First-principles data

At the TASK level, Hf4MgC2As (P-6m2) shows a density of states within about 0.2 eV of the Fermi level of 0.446 states/eV per atom. According to MVS, hexagonal BaZnSi (barium zinc silicide) (P6₃/mmc, no. 194) (-1.2% (101̄0) biaxial strain) has a density of states within about 0.2 eV of the Fermi level of 0.177 states/eV per atom. At the DFT-PBEsol level, Ag2AuSn (P4/mmm) (on the lattice of Cu2AuSn) shows a density of states within about 0.2 eV of the Fermi level of 0.267 states/eV per atom and a mean Fermi velocity of 11.58 10⁵ m/s. According to DFT-PBEsol, cubic BaSrCeFeO₆ (F4̄3m, no. 216) has a density of states within about 0.2 eV of the Fermi level of 0.483 states/eV per atom, a spin polarisation near the Fermi level of -100 % and a largest spin moment on one atom of 1.737 μB.